Within r2SCAN+rVV10 on r2SCAN geometries, cleavage along a (111) plane doped with Se at Ir sites in iridium (space group Fm-3m) (3.91 Se per nm² or 1 per 4 primitive cells of the plane, neutral cell, cut between atomic planes 2.22 Å apart) (remark: the same calculation in r2SCAN missed its lab check) is found to have a change in relaxed work of separation per Se atom (bulk-to-surface segregation energy, negative if embrittling) of -2.94 eV and a relative shift of the relaxed separation work from the pure-crystal value of -31.2 %. Within RPBE on rescaled r2SCAN geometries, cleavage along a (100) plane doped with Se at Cu sites in copper (space group Fm-3m) (3.92 Se per nm² or 1 per 4 primitive cells of the plane, neutral cell, cut between atomic planes 1.79 Å apart) (remark: the same calculation in r2SCAN missed its lab check) is found to have a change in relaxed work of separation per Se atom (bulk-to-surface segregation energy, negative if embrittling) of -1.47 eV and a relative shift of the relaxed separation work from the pure-crystal value of -35.1 %.